Calculated properties

gaseous Te(OH)(OMe), name: hydroxo(methoxo)tellurium
functional: ωB97X-D3(BJ)
center-to-ligand d_min(Te–O): 1.935 angstrom
maximum Te–O distance (central atom to ligand): 1.948 angstrom
oxygen–tellurium–oxygen angle: 98 deg

gaseous TeO2(OH)2⁻, doublet, anion of: dihydroxodioxotellurium
functional: ωB97X-D3(BJ)
center-to-ligand d_min(Te–O): 1.800 angstrom
maximum Te–O distance (central atom to ligand): 2.064 angstrom
smallest O–Te–O bond angle: 81 deg
maximum O-Te-O angle: 139 deg

gaseous TeO(OH)2⁺, doublet, cation of: dihydroxooxotellurium
functional: ωB97X-D3(BJ)
center-to-ligand d_min(Te–O): 1.852 angstrom
maximum Te–O distance (central atom to ligand): 1.909 angstrom
smallest O–Te–O bond angle: 94 deg
maximum O-Te-O angle: 102 deg